DFT results

CrIn2Te4 (space group I4/m) was studied in r2SCAN, where its largest local moment equals 3.76 Bohr magnetons, its μ_0M equals 0.00 T and its magnetic energy difference ΔE = E_other − E_FM (lowest-energy other order) equals -1 meV per magnetic atom.
Within r²SCAN+rVV10, Cl7FeNi2 (space group P-1) is found to have a largest local moment of 3.87 Bohr magnetons, a μ_0M of 0.06 T and a magnetic energy difference ΔE = E_other − E_FM (lowest-energy other order) of -14 meV per magnetic atom.
Within r²SCAN+U, cubic perovskite BaO3V is found to have a largest local moment of 0.94 Bohr magnetons, a μ_0M of 0.19 T, an absolute value of the spin polarization at E_F of 100 % and a magnetic energy difference ΔE = E_other − E_FM (lowest-energy other order) of 31 meV per magnetic atom.
Within r²SCAN+rVV10, GeK2Mn4Te3 (space group Amm2) is found to have a largest local moment of 4.02 Bohr magnetons, a μ_0M of 0.00 T and a magnetic energy difference ΔE = E_other − E_FM (lowest-energy other order) of -358 meV per magnetic atom.
CoMgO6Tb2 (space group P21/c) was studied in r²SCAN+U (remark: 4f moments left out), where its largest local moment equals 0.97 Bohr magnetons, its μ_0M equals 0.00 T and its magnetic energy difference ΔE = E_other − E_FM (lowest-energy other order) equals -1 meV per magnetic atom.
F3Mn (space group C2/m) was studied in r²SCAN+U, where its largest local moment equals 3.27 Bohr magnetons, its μ_0M equals 0.00 T and its magnetic energy difference ΔE = E_other − E_FM (lowest-energy other order) equals -7 meV per magnetic atom. In experiments on F3Mn (monoclinic, C2/c), the ordered moment is 4 μB (for Mn, 4.2 K).
KCrO2 (space group R-3m) was studied in HSE06, where its largest local moment equals 2.49 Bohr magnetons, its μ_0M equals 0.00 T and its magnetic energy difference ΔE = E_other − E_FM (lowest-energy other order) equals -10 meV per magnetic atom.
MnPtY (space group Imma) was studied in r2SCAN, where its largest local moment equals 3.70 Bohr magnetons, its μ_0M equals 0.00 T, its absolute value of the spin polarization at E_F equals 0.0 % and its magnetic energy difference ΔE = E_other − E_FM (lowest-energy other order) equals -16 meV per magnetic atom.
K3BiCo2W2O12 (space group P42/nnm) was studied in r²SCAN+U, where its largest local moment equals 2.97 Bohr magnetons and its μ_0M equals 0.00 T.
Within r²SCAN+U, Cl6MnNiTl2 (space group P4/mmm) is found to have a largest local moment of 4.41 Bohr magnetons, a μ_0M of 0.00 T and a magnetic energy difference ΔE = E_other − E_FM (lowest-energy other order) of -91 meV per magnetic atom.
Within r²SCAN+U, Al2NiO4 (space group R3m) is found to have a largest local moment of 1.65 Bohr magnetons, a μ_0M of 0.00 T and a magnetic energy difference ΔE = E_other − E_FM (lowest-energy other order) of -14 meV per magnetic atom.
Within r2SCAN, CrCsN4W (space group R-3m) is found to have a largest local moment of 0.82 Bohr magnetons, a μ_0M of 0.08 T, an absolute value of the spin polarization at E_F of 100 % and a magnetic energy difference ΔE = E_other − E_FM (lowest-energy other order) of 13 meV per magnetic atom.